Computed values

monoclinic (P21/c) HfO2 with Se on 1.56% of the anion sites, stress-free, Hf32O63Se cell by r2SCAN+rVV10 (remark: not checked against measurements) => shortest pseudocubic lattice parameter 5.103 Å, b_pc (a_pc ≤ b_pc ≤ c_pc) 5.223 Å, pseudocubic long-axis length 5.233 Å
amorphous ZrO2 film on amorphous Al2O3, Al atom (bonded to 5 O at 1.81 to 2.05 Å; 1.8 Å from the defect's centre; 1.7 Å into the amorphous Al2O3 from the interface) at an O vacancy (charge +1; spin moment 1 μB; 0.1 Å into the amorphous Al2O3 from the interface) in a stack by PBEsol ΔSCF on HSE06 geometries (remark: atoms' shifts narrowly missed their lab check; one small model of the interface; the mean of any spin-split line; atoms move off their sites; the defect has rebonded away from its first site; the frozen core made Al's shifts 12% off in test molecules) => ΔBE (Al 2p, same atom, with defect minus without) 0.38 eV
alpha-quartz silica (P3221, no. 154), complex of an aluminum dopant on a silicon site and an interstitial hydrogen atom, total magnetization (μB): 1 for q = -1, 0 for q = -2 by DD-r2SCAN (remark: one charge is never the lowest (negative U); the pair isn't bound at some charges) => double acceptor level (1-/2-) above E_v 7.77 eV, double acceptor level (1-/2-) below E_c 2.81 eV
diffusion of subsurface B toward the Al/Rh-terminated RhAl(110) surface, 1.3 B atoms/nm², from the lowest-energy site at a depth of 2.15–4.3 Å to the lowest-energy site within 2.15 Å below the surface by BEEF-vdW + harmonic transition-state theory on rescaled rev-vdW-DF2 geometries and vibrations (remark: not checked against measurements) => decimal logarithm of the rate constant k in reciprocal seconds at 200 °C 7.4, decimal logarithm of the rate constant k in reciprocal seconds at 300 °C 8.4, decimal logarithm of the rate constant k in reciprocal seconds at 400 °C 9.1
amorphous Ga-Zn mixed oxide with a molar Ga-to-Zn ratio of 5:1, O atom (bonded to 3 Ga; 3.86 Å from the defect) (the lower in shift of 2 such) at an O vacancy (charge 0; the missing O was bonded to 3 Ga; nearest metals Ga at 1.5 Å, Ga at 1.7 Å, Ga at 2.9 Å, Ga at 3.0 Å and Zn at 3.5 Å) by r2SCAN (remark: not checked against measurements; a learned potential made the glass; with the core hole its sign may differ) => initial-state O 1s core-level binding energy shift relative to the O average in the defect-free film -0.31 eV, defect-induced initial-state shift in the O 1s binding energy of the same atom -0.14 eV
amorphous phase of In-Ga-Zn-O with 1:3:2 cation stoichiometry, O atom (bonded to 3 Ga and 1 Zn; 2.65 Å from the defect) at an O vacancy holding two H (charge +2; as one H on metal and a hydroxyl; the missing O was bonded to 1 Ga and 3 Zn; nearest metals Zn at 1.8 Å, Zn at 1.9 Å, Ga at 2.2 Å, Zn at 2.9 Å and Ga at 3.3 Å) by HSE06 on r2SCAN geometries (remark: such values missed their lab check; a learned potential made the glass) => ¹⁷O QCC (C_Q) 2.62 MHz
bare Rh(111), ordered monolayer of the thiol C6H6S (R-SH → RS* + ½ H2, R = phenyl), 4.6 molecules per nm², 2 per cell by BEEF-vdW on rev-vdW-DF2 geometries (remark: not checked against measurements) => ΔE_rxn per molecule (vs uncoated surface + gas, negative if favourable) -1.50 eV, work function of the bare surface 5.36 eV
alpha-Al2O3 (R-3c), Nb on Al's site, charge 0, spin 1, about C3 symmetry, nucleus: Al with 6 O at 1.82 to 1.99 Å, 3.24 Å from the atom with the most spin, mean of 3 alike by PBEsol on HSE06 geometries (remark: the isotropic part lacks core polarization) => a_iso(²⁷Al) 10.2 MHz, b(²⁷Al) = (A_∥ − A_iso)/2 0.68 MHz
SiCl2OH* dissociation to SiCl2* + OH* on Mo5Si3(110)-Si by RPBE//rev-vdW-DF2 => transition-state energy relative to the adsorbed reactant 0.44 eV
atomic B on the Mo/Si-terminated tetragonal MoSi2(110) surface, B at its most stable site, 1.9 atoms/nm² by rev-vdW-DF2 => vertical offset of B above the highest atoms of the clean substrate 1.05 Å, d_min(B–Si) 1.87 Å, B Bader charge -1.47 e
aqueous [Mn(C10H12N2O8)(H2O)]²⁻, pentagonal bipyramidal, sextet, ligand bound by 2 amine N and 4 carboxyl O; ligand, in any protonation state: ethylenediaminetetraacetate by B3LYP-D4/C-PCM with 12 explicit outer waters => average Mn–O bond distance for coordinated carboxy groups 2.224 Å, mean manganese–amine nitrogen bond length 2.436 Å, mean manganese–oxygen distance for inner-sphere water ligands 2.291 Å, number of H-bonds donated by the solute to the outer waters 1, H-bond count with outer waters (solute as acceptor) 12
rutile SnO2 (P42/mnm), vacancy of Sn, net spin 2 μB at charge -2 and 1 μB at charge -3 by r2SCAN (remark: one charge is never the lowest (negative U); such energies were too low in their lab check) => E_opt (vertical), electron photoionization to the conduction band from charge -3 0.91 eV, vertical luminescence energy for valence-band hole capture, initial defect charge -3 0.87 eV
AlClI_ads → AlI_ads + Cl_ads on aluminum-terminated NiAl(100) by optB88-vdW//rev-vdW-DF2 (remark: this method puts whole depositions too far uphill) => energy of reaction with all species adsorbed separately -0.49 eV
AlN(0001) surface with three F atoms per four surface Al atoms, intact adsorbed HBr, 1.00 nm⁻² coverage by r2SCAN on r2SCAN+rVV10 geometries (remark: the slab has an unscreened polarization field; at best metastable, as a reacted form is lower; a bond of the surface opens) => adsorbate-induced VL shift vs. the surface before adsorption 0.61 eV
amorphous In-Zn mixed oxide with a molar In-to-Zn ratio of 1:3, interstitial H (charge 0; as H on metal; nearest metals Zn at 1.7 Å, Zn at 1.8 Å, Zn at 2.8 Å, Zn at 2.9 Å and In at 2.9 Å) by HSE06 (remark: not checked against measurements; a learned potential made the glass; the structure isn't a minimum in HSE06) => formation energy of this charge state above the mean of its two neighbours, positive if never stable, hydride only at -1 2.01 eV
amorphous In-Zn mixed oxide with a molar In-to-Zn ratio of 5:1, In atom (bonded to 5 O; 3.92 Å from the defect) at interstitial H (charge -1; as a hydroxyl; nearest metals In at 2.5 Å, In at 2.5 Å, In at 2.6 Å, In at 2.9 Å and In at 2.9 Å) by r2SCAN (remark: not checked against measurements; a learned potential made the glass; the structure isn't a minimum in HSE06; it may ionize in a larger cell; metals trap two of the electrons, and in HSE06 such forms are almost never as stable as charge +1; includes a lasting rearrangement of the glass; without the cell's charged background, about 0.2 eV higher per unit of positive charge; with the core hole its sign may differ) => initial-state In 1s core-level binding energy shift relative to the In average in the defect-free film 0.40 eV, defect-induced initial-state shift in the In 1s binding energy of the same atom 0.18 eV
clean In0.5Ga0.5As(110), surface Ga atom (bonded to 3 As, and to As of the adsorbate; 0.6 Å below the adsorbate-free surface's top heavy atom) beside intact adsorbed AsH3, 0.69 nm⁻² coverage by HSE06 ΔSCF on r2SCAN+rVV10 geometries (remark: its lab check passed, but had no case like this; the alloy is an ordered stand-in; its calibration, in a metal, may not carry over) => Ga 2p3/2 binding energy (referenced to the vacuum level of the adsorbate-free surface, calibrated to one measured line) 1121.93 eV
Ge(111), with one H on each top Ge atom, after adsorbing 9.6 H per nm², removal of one surface atom as GeH4(g), 1.25 nm² cell by r2SCAN+rVV10 (remark: not checked against measurements; a rebuilt layer, which a real surface needn't reach; an upper bound) => lowest removal energy found among the sites, with any ligands supplied by the surface 1.36 eV
rocksalt magnesium oxide, copper dopant on a magnesium site, charge +1, spin 1, about Oh symmetry, nucleus: Cu with 6 O at 2.03 Å, part of the defect and with the most spin by PBEsol on HSE06 geometries (remark: transition-metal guests' couplings missed their lab check; the orbital term is left out, and may be large) => dipolar ⁶³Cu hyperfine coupling A_dip (A∥ = A_iso + 2A_dip) 0.00 MHz
gaseous CHF2CF2CHF2, name: 1,1,2,2,3,3-hexafluoropropane by G0W0@ωB97X-D3(BJ)//ωB97X-D3(BJ) => ionisation energy of occupied level 7, counted from the highest, degenerate levels grouped 19.3 eV, ionisation energy of occupied level 8, counted from the highest, degenerate levels grouped 19.6 eV
ordered In0.5Al0.5P (P-4m2, no. 115), hafnium dopant on an indium site by r2SCAN => Q_Bader(Hf), q = +1 1.95 e
Si3N4 on the polar faces of Al0.25Ga0.75N, N atom (bonded to 3 Si at 1.66 to 1.76 Å; 5.3 Å from the defect's centre; 5.4 Å into the amorphous Si3N4 from the interface at the metal face (0001) of Al0.25Ga0.75N) at an N vacancy (charge 0; spin moment 1 μB; 3.7 Å into the amorphous Si3N4 from the interface at the N face (000-1) of Al0.25Ga0.75N) in a stack by HSE06 (remark: one small model of the interface; the carrier is trapped on other atoms nearby) => IAO partial charge on N in the ground state -1.11 e
otherwise H-covered Si(001)-2×1, with its top layer of Ge, band of the symmetric Si-H stretch of SiH2 bonded to two Ge (one mode per cell) at the reacting site before the step SiH2* → Si* + H2(g) (bridging the two atoms of one dimer (Ge and Ge)), 2.4 nm² cell by PBEsol => harmonic vibrational frequency 2119 cm⁻¹
amorphous phase of In-Ga-Zn-O with 2:3:1 cation stoichiometry, O atom (bonded to 2 In and 2 Ga; 3.06 Å from the defect) at interstitial H (charge -1; as a hydroxyl; nearest metals Zn at 2.2 Å, In at 2.4 Å, In at 2.6 Å, In at 2.8 Å and Ga at 3.3 Å) by LAK on r2SCAN geometries (remark: such values missed their lab check; a learned potential made the glass; metals trap two of the electrons, and in HSE06 such forms are almost never as stable as charge +1) => ¹⁷O QCC (C_Q) 3.14 MHz
InP (F-43m), interstitial H at the In core of the Lomer edge dislocation, Burgers vector 1/2⟨110⟩, line along ⟨110⟩, glide plane (001), core structure: 5/7 ring, one defect per 16.7 Å of line by HSE06 on r2SCAN geometries (remark: the same calculation in r2SCAN missed its lab check in Si; includes the potential of a charged line, which depends on the cell; the crystal between the cell's cores is strongly sheared) => defect–dislocation binding energy for q = +1, positive for attraction 1.19 eV
a parallel bilayer of MgCl2 on PtSe2 in AbC AbC stacking, sites lettered from the bottom, anions in capitals, strained to a common lattice by r2SCAN+rVV10 (remark: not checked against measurements) => VBM relative to the vacuum level above (at 0.10 of the way from Γ to K) -5.705 eV, projected weight of the highest-energy valence band state on layer 1 from the bottom 100 %, projected weight of the highest-energy valence band state on layer 2 from the bottom 0.00 %, conduction band edge at a fraction 0.44 of the Γ→M path, referenced to the vacuum level above the slab -4.152 eV, contribution of layer 1 from the bottom to the conduction band minimum 99 %, contribution of layer 2 from the bottom to the conduction band minimum 1 %
ruthenium aluminide (RuAl) (Pm-3m, no. 221), I bound to the Al vacancy, I coordination: 8 Ru + 6 Al, vacancy E_f included, I ref.: HI with H2 evolved, Al ref.: pure element by PBEsol on rescaled r2SCAN geometries (remark: not checked against measurements) => solution energy E_sol excluding zero-point energy 2.83 eV, solution energy including r2SCAN zero-point energy 2.86 eV
Ru2Al3 (I4/mmm), V on Al's site, the lowest of the inequivalent sites by optB86b-vdW on r2SCAN geometries (remark: not checked against measurements) => solution energy of V relative to bulk V and bulk Al 0.47 eV
CH3C adsorbed on Ni/Si-terminated NiSi(010) (axes b < a < c) by rev-vdW-DF2 => minimum bond length from adsorbed-species carbon to surface silicon 1.86 Å, minimum bond length from adsorbed-species carbon to surface nickel 2.15 Å, intramolecular C–C bond length of the adsorbed species 1.52 Å, C–H bond length in the adsorbate 1.10 Å
wurtzite Al0.67Sc0.33N with 2.08% of the anions replaced by P, unstressed, one Al32Sc16PN47 SQS, +P to −P along the lowest unconstrained path located, 48 f.u. switched by r2SCAN+rVV10 => average volume per cation in the transition-state structure 23.49 Å³, c/a ratio at the transition state 1.503, theoretical energy gap (at the transition state) 2.9 eV
gas-phase ion-pair formation e⁻ + SeCl(NEt2) → Se(NEt2)⁺ + Cl⁻ + e⁻ by PBE0-D3(BJ)//ωB97X-D3(BJ) (remark: not checked against measurements) => thermochemical onset at 0 K 6.57 eV
wurtzite GaN (P63mc), P on N's site next to interstitial N, charge 0, spin 1/2, about Cs symmetry, nucleus: N with 4 Ga at 1.91 to 1.96 Å, 3.03 Å from the atom with the most spin, mean of 2 alike by PBEsol on HSE06 geometries => ¹⁴N isotropic hyperfine coupling constant 10.2 MHz, dipolar hyperfine coupling T of ¹⁴N (A∥ = A_iso + 2T) 1.27 MHz, ¹⁴N nuclear quadrupole coupling constant -1.03 MHz, Voronoi atomic spin population ρ 0.029 electrons